Calculated properties

monoclinic ZnNiGaO4 in C2/c by HSE06 hybrid DFT → calculated least direct gap 2.22 eV
rhombohedral MgPtF6 in R-3 by HSE06 hybrid DFT → calculated least direct gap 4.73 eV, calculated band gap with spin-orbit coupling 4.60 eV, calculated least direct gap with spin-orbit coupling 4.62 eV
orthorhombic RaSbO2I in Cmcm by HSE06 hybrid DFT → calculated least direct gap 3.47 eV, calculated band gap with spin-orbit coupling 3.40 eV, calculated least direct gap with spin-orbit coupling 3.45 eV
Rb6BaBr8 in Fm-3m by r2SCAN+rVV10 → calculated least direct gap 5.02 eV
cubic In4GeS4 in Pa-3 by HSE06 hybrid DFT → calculated least direct gap 2.02 eV, calculated band gap with spin-orbit coupling 1.98 eV
cubic indium disilicate (In2Si2O7) in Fd-3m by HSE06 hybrid DFT → calculated least direct gap 4.22 eV, calculated band gap with spin-orbit coupling 3.71 eV
Rb2K3TeO6 in C2/m by HSE06 hybrid DFT → calculated least direct gap 0.72 eV
monoclinic C14H15BrN2O in P2_1 by HSE06 hybrid DFT → calculated least direct gap 5.05 eV, calculated band gap with spin-orbit coupling 5.04 eV